Calculated properties

We ran HSE06 on r²SCAN geometries on an O atom (bonded to 4 In; 3.43 Å from the defect) at interstitial H (charge -1; as a hydroxyl; nearest metals In at 2.6 Å, In at 2.7 Å, In at 2.7 Å, In at 2.8 Å and In at 2.9 Å) in amorphous indium gallium zinc oxide with an atomic ratio of In:Ga:Zn = 2:3:1 (remark: such values missed their lab check; a learned potential made the glass; it may ionize in a larger cell; metals trap two of the electrons, and in HSE06 such forms are almost never as stable as charge +1; includes a lasting rearrangement of the glass) and found that its quadrupole coupling C_Q of ¹⁷O is -1.68 MHz.
When Nb on Zr's site in monoclinic ZrO2 (P21/c) (charge 0, spin 1/2, about C1 symmetry, nucleus: Nb with 7 O at 2.00 to 2.27 Å, part of the defect and with the most spin) is calculated with DD-PBE0 on HSE06 geometries, the net spin on the atom (in its Voronoi cell) is 0.761 electrons.